DFT results

RPBE ΔSCF on r²SCAN+rVV10 geometries run on pristine molybdenum (110) substrate, C atom (bonded to 2 F, and to 3 Mo of the surface) of intact adsorbed CF2, adsorption density 0.89 nm⁻² (remark: its lab check passed, but had no case like this; at best metastable, as a reacted form is lower) finished: core-level C 1s binding energy (from the Fermi level, calibrated to one measured line) = 286.60 eV
r²SCAN ΔSCF on r²SCAN+rVV10 geometries run on bare 4H-SiC(11-20), C atom (in C2H5O; bonded to 2 H, O and C) of reacted EtOH (split into C2H5O (on Si) and H (on C)), coverage 0.93 per nm² (remark: other products may be lower) finished: core-level C 1s binding energy (from the vacuum level of the adsorbate-free surface, calibrated to one measured line) = 291.11 eV, core-level C 1s binding-energy shift (relative to the substrate's own line) = 3.30 eV, initial-state part of the C 1s shift (relative to the substrate's own line) = 1.60 eV, final-state (screening) part of the C 1s shift (relative to the substrate's own line) = 1.70 eV
HSE06 ΔSCF on r²SCAN+rVV10 geometries run on hydroxylated m-HfO2(-111) with terminal and bridging OH coverages of 2.3 and 2.3 nm⁻², C atom (in C6H14O3V; bonded to 3 H and C; one of 4 alike) of the adsorbed product of the step O-H* + VO(OiPr)3 → O-VO(OiPr)2* + iPrOH, adsorption density 0.76 nm⁻² (remark: its lab check passed, but had no case like this; the product may have lower forms) finished: core-level C 1s binding energy (from the vacuum level of the adsorbate-free surface, calibrated to one measured line) = 289.66 eV
PBEsol ΔSCF on r²SCAN+rVV10 geometries run on a-InGaZnO4 (6.9 OH/nm²), C atom (in C5H14NOSn; bonded to 3 H and N; one of 2 alike) of the adsorbed product of the step O-Sn(iPr)(NMe2)2* + H2O → O-Sn(iPr)(NMe2)(OH)* + HNMe2 (earlier: Sn(iPr)(NMe2)3 binds at O-H and loses NMe2 as HNMe2), adsorption density 0.86 nm⁻² (remark: its lab check passed, but had no case like this; one small patch, and a learned potential made the glass; the surface is metastable, as it has a lower form; the product may have lower forms) finished: core-level C 1s binding energy (from the vacuum level of the adsorbate-free surface, calibrated to one measured line) = 290.39 eV
HSE06 ΔSCF on r²SCAN+rVV10 geometries run on pristine anatase TiO2(101), C atom (in C8H24N4Ta; bonded to 3 H and N; C-N 1.47 Å; one of 6 alike) of the adsorbed product of the step Ta(NMe2)5 → Ta(NMe2)4* + NMe2*, adsorption density 0.86 nm⁻² (remark: its lab check passed, but had no case like this; the product may have lower forms) finished: core-level C 1s binding energy (from the vacuum level of the adsorbate-free surface, calibrated to one measured line) = 290.80 eV
r²SCAN ΔSCF on r²SCAN+rVV10 geometries run on bare (0001) face of beta-Si3N4, C atom (in C5HF6O2; bonded to O and 2 C, and to N of the surface; one of 2 alike) of reacted hexafluoroacetylacetone (enol) (split into C5HF6O2 (on N and Si) and H (on N)), adsorption density 0.67 nm⁻² (remark: its lab check passed, but had no case like this; the surface is metastable, as it has a lower form; other products may be lower) finished: core-level C 1s binding energy (from the vacuum level of the adsorbate-free surface, calibrated to one measured line) = 293.69 eV
PBEsol ΔSCF on r²SCAN+rVV10 geometries run on a-Ta2O5 (4.7 OH/nm²), C atom (in C2H3O2; bonded to 3 H and C) of reacted acetic acid (split into C2H3O2 (on Ta) and H (on O)), adsorption density 0.79 nm⁻² (remark: its lab check passed, but had no case like this; one small patch, and a learned potential made the glass; the surface is metastable, as it has a lower form; other products may be lower) finished: core-level C 1s binding energy (from the vacuum level of the adsorbate-free surface, calibrated to one measured line) = 289.48 eV
PBEsol ΔSCF on r²SCAN+rVV10 geometries run on a-Al2O3 (7.2 OH/nm²), C atom (bonded to 2 H, C and P) of intact adsorbed BuPO3H2, adsorption density 0.45 nm⁻² (remark: its lab check passed, but had no case like this; one small patch, and a learned potential made the glass; the surface is metastable, as it has a lower form) finished: core-level C 1s binding energy (from the vacuum level of the adsorbate-free surface, calibrated to one measured line) = 290.71 eV
PBEsol ΔSCF on r²SCAN+rVV10 geometries run on α-cristobalite SiO2(101) with 4.9 single silanols per nm², C atom (bonded to H, 2 C and Sc; C-C 1.42 to 1.43 Å, C-Sc 2.44 Å) of intact adsorbed Sc(MeCp)3, coverage 0.61 per nm² (remark: its lab check passed, but had no case like this; partly dissociated, with a bond stretched by over 18%) finished: core-level C 1s binding energy (from the vacuum level of the adsorbate-free surface, calibrated to one measured line) = 288.44 eV
RPBE ΔSCF on r²SCAN+rVV10 geometries run on Ru(0001), with a quarter layer of O in hcp hollows (2×2), C atom (bonded to 2 H, N and C; one of 2 alike) of intact adsorbed HNEt2, coverage 0.99 per nm² (remark: its lab check passed, but had no case like this) finished: core-level C 1s binding energy (from the Fermi level, calibrated to one measured line) = 285.46 eV
PBEsol ΔSCF on r²SCAN+rVV10 geometries run on hydroxylated wurtzite ZnO(10-10) with 3.0 terminal OH, 3.0 bridging OH and 3.0 H2O per nm², C atom (in C4H10AlO; bonded to 3 H and Al) of the adsorbed product of the step O-H* + AlMe2(OiPr) → O-AlMe(OiPr)* + CH4, adsorption density 0.75 nm⁻² (remark: its lab check passed, but had no case like this; the product may have lower forms) finished: core-level C 1s binding energy (from the vacuum level of the adsorbate-free surface, calibrated to one measured line) = 288.31 eV
HSE06 ΔSCF on r²SCAN+rVV10 geometries run on hydroxyl-covered monoclinic ZrO2(-111) with a bridging OH density of 4.5 × 10¹⁴ cm⁻², C atom (bonded to 3 H and N; one of 8 alike) of intact adsorbed Sn(NMe2)4, adsorption density 0.75 nm⁻² (remark: its lab check passed, but had no case like this; a bond of the surface opens) finished: core-level C 1s binding energy (from the vacuum level of the adsorbate-free surface, calibrated to one measured line) = 289.80 eV
HSE06 ΔSCF on r²SCAN+rVV10 geometries run on clean silicon (111) surface with its 2×2 adatom–rest-atom reconstruction, C atom (in CH3AlCl; bonded to 3 H and Al) of reacted AlMe2Cl (split into CH3AlCl (on Si) and CH3 (on Si)), adsorption density 0.65 nm⁻² (remark: its lab check passed, but had no case like this; the real surface's full reconstruction is left out; other products may be lower) finished: core-level C 1s binding energy (from the vacuum level of the adsorbate-free surface, calibrated to one measured line) = 288.49 eV
r²SCAN ΔSCF on r²SCAN+rVV10 geometries run on hydroxylated β-Ga2O3(010) surface with 5.8 terminal and 5.8 bridging OH groups per nm², C atom (in C2H6Al; bonded to 3 H and Al; C-Al 1.99 Å) of the adsorbed product of the step O-H* + AlMe3 → O-AlMe2* + CH4, adsorption density 0.73 nm⁻² (remark: its lab check passed, but had no case like this; the product may have lower forms) finished: core-level C 1s binding energy (from the vacuum level of the adsorbate-free surface, calibrated to one measured line) = 287.91 eV
RPBE ΔSCF on r²SCAN+rVV10 geometries run on (111) surface of iridium with 25% of its fcc hollows occupied by oxygen in a 2×2 superstructure, C atom (bonded to H and 2 C, and to Ir of the surface; one of 3 alike) of intact adsorbed CpH, adsorption density 0.98 nm⁻² (remark: its lab check passed, but had no case like this; a bond of the surface opens) finished: core-level C 1s binding energy (from the Fermi level, calibrated to one measured line) = 283.83 eV